First-principles data

DFT-r2SCAN gives Ru substituting for Mo at the (114)[1-10] symmetric tilt grain boundary in C11b MoSi2 (one solute atom per 0.81 nm²) (remark: not checked against measurements) a lowest segregation energy, referenced to a substitutional site in bulk MoSi<sub>2</sub> (negative values favour segregation) of -1.07 eV.